Computed values

K3Po2 (C2/c) by r2SCAN+rVV10 -> mean Bader charge (K) 0.76 e, mean Bader charge (Po) -1.14 e
Ag2SiS3 (Cc) by r2SCAN -> mean Bader charge (Ag) 0.46 e, mean Bader charge (Si) 2.63 e, mean Bader charge (S) -1.19 e
orthorhombic WP by r2SCAN -> mean Bader charge (W) 0.92 e, mean Bader charge (P) -0.92 e
Rb3Y3NpTe8 (R-3m, #166) by r2SCAN+rVV10 -> mean Bader charge (Rb) 0.79 e, mean Bader charge (Y) 1.88 e, mean Bader charge (Np) 1.74 e, mean Bader charge (Te) -1.22 e
Y3TaPt12 (P4/mmm, #123) by r2SCAN -> mean Bader charge (Y) 1.80 e, mean Bader charge (Ta) 1.88 e, mean Bader charge (Pt) -0.61 e
CoRh2Pt8 (C2/m, #12) by r2SCAN -> mean Bader charge (Co) 0.78 e, mean Bader charge (Rh) 0.24 e, mean Bader charge (Pt) -0.16 e
Ti4GeC2 (Cmcm) by r2SCAN -> mean Bader charge (Ti) 1.43 e, mean Bader charge (Ge) -1.61 e, mean Bader charge (C) -2.05 e
Rb3Ce2ThS6 (C2/m, #12) by r2SCAN+rVV10 -> mean Bader charge (Rb) 0.78 e, mean Bader charge (Ce) 1.80 e, mean Bader charge (Th) 2.29 e, mean Bader charge (S) -1.37 e